Calculated properties

compound & space group & system & method & remark & result \\
\hline
α-cristobalite SiO2(101) with 4.9 single silanols per nm² & - & band of the bend of OH bonded to Hf and Si (one mode per cell) at the reacting site before the step O-HfCl3* + H2O2 → O-HfCl2(OOH)* + HCl (earlier: HfCl4 binds at O-H and loses Cl as HCl), 1.6 nm² cell & DFT-PBEsol & such values missed their lab check in r2SCAN+rVV10 & harmonic frequency 1152 cm⁻¹ \\
H-passivated Ge(100)-2×1 surface made up of H–Ge–Ge–H dimers & - & band of the C-H stretch of CH3 bonded to N (the higher in wavenumber of 2 such; one mode per cell) at the reacting site after the step Ge-H* + Hf(NEtMe)4 → Ge-NEtMe* + HfH(NEtMe)3, in-plane cell area of 1.3 nm² & rev-vdW-DF2 & the product may have lower forms & harmonic frequency 2948 cm⁻¹ \\
bare Ru(0001) & - & band of the antisymmetric N-H stretch of NH2 bonded to two Ru (2 modes per cell) at the reacting site after the step N2H4 → NH2* + NH2* (N2H4 dissociates at its N-N bond), 1.0 nm² cell & rev-vdW-DF2 & such values missed their lab check in r2SCAN+rVV10; the product may have lower forms & intensity-weighted harmonic frequency ΣI_iω_i/ΣI_i 3386 cm⁻¹ \\
NH$_2$/NH-terminated amorphous Si$_3$N$_4$ (4.3 NH$_2$/nm², 4.3 NH/nm²) & - & band of the symmetric N-H stretch of weakly hydrogen-bonded NH2 bonded to Si (one mode per cell) at the reacting site before the step N-H* + SiMe3(NMe2) → N-SiMe3* + HNMe2, in-plane cell area of 1.2 nm² & rev-vdW-DF2 & such values missed their lab check in r2SCAN+rVV10; one small patch, and a learned potential made the glass & harmonic frequency 3337 cm⁻¹ \\
hydroxyl-covered (0001) face of alpha-Al$_2$O$_3$ with 15.3 bridged OH groups/nm² & - & band of the O-H stretch of hydrogen-bonded OH bonded to two Al (one mode per cell) at the reacting site before the step Ru(dmbd)(CO)3 → Ru(dmbd)(CO)2* + CO (dmbd = 2,3-dimethylbutadiene), in-plane cell area of 1.4 nm² & rev-vdW-DF2 & such values missed their lab check in r2SCAN+rVV10 & harmonic frequency 3429 cm⁻¹ \\
otherwise H-covered Si(001)-2×1 & - & band of the umbrella of GeH3 bonded to Sn (one mode per cell) at the reacting site after the step Ge2H6(g) → GeH3* + GeH3* (at the two atoms of one dimer (bare Si and bare Sn)), 2.4 nm² cell & r2SCAN+rVV10 & the product may have lower forms & harmonic frequency 755 cm⁻¹; harmonic freq. (deuterated, H → D) 542 cm⁻¹ \\
wurtzite AlN & P63mc & B on Al's site next to interstitial N, charge +3, Cs symmetry, local vibrational mode: the 3rd highest of 5, shared by the defect's N and B & HSE06 at r2SCAN's lattice & the structure may be metastable in r2SCAN & harmonic vibrational frequency 1258 cm⁻¹ \\
hydroxylated ($\bar{1}$11) surface of monoclinic HfO$_2$ with 2.3 terminal OH/nm² and 2.3 bridging OH/nm² & - & band of the symmetric C-H stretch of CH3 bonded to C (mixed with the symmetric C-H stretch of CH2 bonded to two C; one mode per cell) at the reacting site after the step O-H* + Si(nPr)Cl3 → O-Si(nPr)Cl2* + HCl, in-plane cell area of 1.3 nm² & DFT-PBEsol & such values missed their lab check in r2SCAN+rVV10; the product may have lower forms & harmonic frequency 2940 cm⁻¹ \\
hydroxylated (0001)-oriented wurtzite ZnO surface with 5.6 × 10¹⁴ bridging OH/cm² & - & band of the Zn-O stretch of O bonded to Mo and Zn (2 modes per cell) at the reacting site after the step O-H* + MoO2Cl2 → O-MoO2Cl* + HCl, in-plane cell area of 1.1 nm² & rev-vdW-DF2 & such values missed their lab check in r2SCAN+rVV10; the slab has an unscreened polarization field; the product may have lower forms & intensity-weighted harmonic frequency ΣI_iω_i/ΣI_i 404 cm⁻¹ \\